Calculated properties

r2SCAN+rVV10 gives an In atom (in C2H6InO; bonded to O and C, and to 2 O of the surface) of the adsorbed product of the step O-InMe2* + H2O2 → O-InMe(OMe)* + H2O (earlier: InMe3 binds at O-H and loses Me as CH4) on hydroxylated (111) surface of bixbyite-type In₂O₃ with a bridging OH coverage of 3.4 nm⁻² (adsorbed at a surface density of 0.56 × 10¹⁴ per cm²) (remark: the product may have lower forms) a d_In-O of 2.07 Å, a d_In-C of 2.13 Å, a minimum In–O bond distance to the substrate of 2.08 Å, a longest adsorbate–surface In–O bond of 2.15 Å and a vertical distance above the highest heavy atom of the adsorbate-free surface of 1.6 Å.